{"formula": "NbPd2", "sg": "I4/mmm", "case": "(100) surface, 8.4 Å film", "xc": "HSE06 hybrid DFT", "mean density of states in a window of roughly ±0.2 eV centred on E_F [states/eV per atom]": 0.579}
{"formula": "NbRu4Ti3(110) surface", "sg": "P4/mmm", "case": "8.7 Å thin film", "xc": "r2SCAN+rVV10", "mean density of states in a window of roughly ±0.2 eV centred on E_F [states/eV per atom]": 0.636}
{"formula": "Al4NiPtRu2(110) surface", "sg": "P4mm", "case": "10.6 Å thin film", "xc": "HSE06 hybrid DFT", "calculated band gap [eV]": 0.00}
{"formula": "AuCu(110) surface", "sg": "I4_1/amd", "case": "12.0 Å thin film", "xc": "r2SCAN+D3(BJ)-ATM", "vacuum work function [eV]": 4.70}
{"formula": "Cu2NiZn3(110) surface", "sg": "P4/mmm", "case": "3.7 Å thin film", "xc": "r2SCAN meta-GGA", "vacuum work function [eV]": 4.35}
{"formula": "As2TiZr", "sg": "P6_3mc", "case": "Mo_{Ti} defect, 1-in-8 replacement", "xc": "r2SCAN meta-GGA", "mean density of states in a window of roughly ±0.4 eV centred on E_F [states/eV per atom]": 0.456}
{"formula": "HfV4Zr", "sg": "F-43m", "case": "Ti_{Hf} defect, 1-in-4 replacement", "xc": "r2SCAN+SOC", "substitution energy [eV]": 0.17}
{"formula": "Cd2Hg2MgS5", "sg": "Imm2", "case": "V_{Hg}^{0} defect (site 2 of 2), 30-atom host supercell", "xc": "DFT (PBEsol)", "remark": "doubtful", "total spin magnetic moment of the cell [μB]": 0.114, "largest local magnetic moment (spin contribution) [μB]": 0.020}
{"formula": "AsB6P2Sb3", "sg": "P3m1", "case": "V_{B}^{0} defect (next to 3 As and 1 Sb), vs. pure elements, 48 atoms/cell", "xc": "optB86b-vdW", "remark": "doubtful: it includes the strain energy of another functional's geometry", "formation enthalpy [eV]": 1.34}
{"formula": "BaGa3Si", "sg": "I4mm", "xc": "r2SCAN meta-GGA", "length of lattice vector a [Å]": 4.645, "c [Å]": 10.15}
{"formula": "CHf2Sb(11-20) surface", "sg": "P6_3/mmc", "case": "5.1 Å thin film", "xc": "BEEF-vdW", "remark": "doubtful: it includes the strain energy of another functional's geometry", "specific surface energy [J/m^2]": 1.85}
{"formula": "L21 Co2GeMn", "case": "Ir_{Mn} defect, dopant: Ir, 12.5%", "xc": "DFT (PBEsol)", "remark": "doubtful: the average over energy may be far from the value at the Fermi level itself, and can even change the other way", "mean density of states in a window of roughly ±0.4 eV centred on E_F [states/eV per atom]": 0.508, "near-E_F spin polarization [%]": 29.34}
{"formula": "CoAg3Zn4", "sg": "P4/mmm", "case": "(110) surface, 4.0 Å film", "xc": "r2SCAN meta-GGA", "remark": "doubtful", "vacuum work function [eV]": 4.22}
{"formula": "Ca3Ga9Pt2", "sg": "C2/m", "case": "V_{Ca}^{0} defect (12-fold site), 28-atom host supercell", "xc": "rev-vdW-DF2", "mean density of states in a window of roughly ±0.4 eV centred on E_F [states/eV per atom]": 0.335}
{"formula": "Ag4Al5", "sg": "P-1", "case": "Pd_{Ag} defect (site 1 of 2), 1-in-16 replacement", "xc": "PET-MAD-S 1.6 (machine-learned potential)", "substitution energy [eV]": -1.38}
{"formula": "AlLa9Sn2", "sg": "P4/mmm", "xc": "HSE06 hybrid DFT", "mean density of states in a window of roughly ±0.4 eV centred on E_F [states/eV per atom]": 0.990}